Computed values

Compound & Space group & Case & Theory & Remark & Surface energy [J/m2] \\
\hline
Fe2Co(10-11) slab & P-3m1 & - & r²SCAN & - & 2.89 \\
Ca7CuMg16F48(010) slab & C2/m & - & r²SCAN & may be polar & 0.74 \\
NaCuTiO3(001) slab & C2/m & - & r²SCAN & - & 0.57 \\
LiGaSe2(112) slab & P-4m2 & - & r2SCAN+rVV10 & - & 0.54 \\
Ac3Pb4 & Cmcm & (113) surface & r2SCAN+rVV10 & - & 0.82 \\
Gd5Rh11 & P3m1 & (0001) surface & r²SCAN & - & 1.79 \\
orthorhombic Cr2B(130) slab & - & - & r²SCAN & - & 3.24 \\
W2MoAu2Si5(001) slab & Pmmn & - & r²SCAN & - & 1.09 \\
Sn2GeN4 & Fd-3m & (111) surface & r2SCAN+rVV10 & - & 2.01 \\
LaNiGe2(110) slab & Cmcm & spin-unpolarized & r²SCAN & - & 1.18 \\
Sn(CN2)2(010) slab & Pbcn & - & r2SCAN+rVV10 & - & 0.62 \\
In16Se7S16F(100) slab & Pm & - & r²SCAN & perhaps lowered by a distortion & 0.44 \\
Al4Cr3Te10(0001) slab & R3m & - & r2SCAN+rVV10 & - & 0.12 \\
GeMoO4 & Cmmm & (010) surface & r2SCAN+U & - & 1.31 \\
Rb2MgHfO2F4(110) slab & P4/mmm & - & r²SCAN & - & 0.96 \\
Ni2In-type Zr2Al(0001) slab & - & - & r²SCAN & - & 1.94 \\